- monoclinic Sn(SeO3)2(011) (P2_1/c), terminated by O over Se and O, from the bulk band edges: HSE06 hybrid DFT ionisation energy 8.83 eV
- beta-BaB4O7(001), terminated by 4 O over BaB4O3, from the bulk band edges: HSE06 hybrid DFT ionisation energy 7.81 eV
- orthorhombic MgCuP(001) (Pnma), terminated by Mg over P, from the bulk band edges: HSE06 hybrid DFT ionisation energy 3.51 eV
- orthorhombic NiTi2O5(100) (Cmcm), terminated by NiTi2O5 over NiTi2O5, from the bulk band edges: r²SCAN+U ionisation energy 6.34 eV
- Rb2ZnI4 (P21/m), (001) surface, ending in Rb over I, from the bulk band edges: r²SCAN+rVV10 ionisation energy 5.38 eV
- triclinic C14H18O12S2Zn(021) (P-1), terminated by H (out of C2HO3) over H (out of 3 H), O, 3 H, 2 H (out of 3 H), C2O3 (out of C2HO3) and C2HO, from the bulk band edges: HSE06 hybrid DFT ionisation energy 6.55 eV
- tetragonal BaLa2ZnO5(101) (I4/mcm), terminated by a half-occupied layer of O over La, from the bulk band edges: r2SCAN meta-GGA ionisation energy 5.27 eV
- Ag2InAlTe4 (I-4), (101) surface, ending in Te over Al, Te and In, from the bulk band edges: r²SCAN+rVV10 ionisation energy 5.39 eV